We ran RPBE on diffusion of the interstitial H along the coincidence interface of tetragonal WSi2(110) with Ta-terminated WC-type TaN(0001) (4:9 coincidence cell, rotation angle 0.2°, TaN strained by 3.1% and 2.3%) (remark: the same calculation in r2SCAN missed its lab check; an idealized interface) and found that its E_seg relative to the same defect in bulk WSi₂ (negative = bound) is -1.35 eV.